Computed values

1. Hf2V2W3 (R-3m, #166): DFT-PBEsol elastic modulus C33 296.9 GPa, elastic modulus C44 57.34 GPa, polycrystalline Poisson's ratio ν (Hill average) 0.373, polycrystalline P-wave velocity 4.387 km/s, v_t (polycrystal) 1.974 km/s, Θ_D (elastic) 262.5 K
2. ordered Sn0.4Ge0.6 (R3m, #160): hybrid DFT (HSE06) density of electronic states g(E) within roughly 0.4 eV on either side of the Fermi level 0.039 states/eV per atom
3. alpha-V2O5 (Pmmn), +1% biaxial strain in the (001) plane, other dimensions held: DFT (r2SCAN) total energy per atom referenced to zero strain 2.765 meV atom⁻¹, average in-plane stress (tensile positive) 3.428 GPa
4. NbPt2 (Immm, #71): optB88-vdW (remark: without LO-TO splitting) top zone-centre optical mode 187 cm-1
5. PbSnSeS (Pmm2, #25), +2% (100) biaxial strain: r²SCAN+rVV10+SOC computed bandgap 0.0 eV
6. CaMgSe2 (R3m, #160): DFT (r2SCAN) harmonic average of the effective mass of holes over crystal directions 0.442 m0
7. TaCoIr2 (I-4m2, #119): rev-vdW-DF2 computed bandgap 0.0 eV
8. ZrNiAl (P63/mmc, #194): DFT-PBEsol wavenumber of the lowest-lying optical phonon at the Brillouin zone centre (negative if imaginary) 116.8 cm-1, phonon-limited in-plane resistivity ρ_ab at 300 K 38.70 micro-ohm cm, phonon contribution to the c-axis resistivity at 300 K 22.10 micro-ohm cm, dimensionless electron–phonon coupling λ_el-ph 0.481, electronic MFP λ_e (T = 300 K) 4.790 nm
9. skippenite (Bi2Se2Te), -1.5% (0001) biaxial strain: PET-OMat-S+D3(BJ) (machine-learned potential) total energy per atom referenced to zero strain 2.502 meV atom⁻¹, average in-plane stress (tensile positive) -0.948 GPa
10. aluminum monotelluride (R-3m, #166), -1.5% (0001) biaxial strain: rev-vdW-DF2 V/N 31 Å³/atom
11. In6P3SbAs2 (Cm, #8): TASK computed bandgap 0.6 eV
12. AgMg2GaS4 (I-42m, #121): vdW-DF3-opt2 V/N 22 Å³/atom